DFT-HSE06 run on ZnCd3Hg4Te8 in Cm (remark: doubtful: it includes the strain energy of another functional's geometry) finished: ΔH_mix relative to CdHgTe2 (P3m1) and ZnHgTe2 (P3m1) = 1.062 meV per atom